wurtzite GaN (space group P63mc), P on N's site next to interstitial F, charge 0, spin 1/2, about Cs symmetry, nucleus: F with 1 P at 2.07 Å, 3 Ga at 2.08 to 2.11 Å and 2 N at 2.36 Å, part of the defect, 2.07 Å from the atom with the most spin by HSE06 (remark: this charge is never the stable one; in a test radical the isotropic part was over 25% off the all-electron value) → principal fluorine-19 hyperfine coupling closest to zero 317 MHz, intermediate-magnitude principal value of the ¹⁹F hyperfine tensor 317 MHz, largest-magnitude principal value of the ¹⁹F hyperfine tensor 1092 MHz, AFC^core(¹⁹F) -178 MHz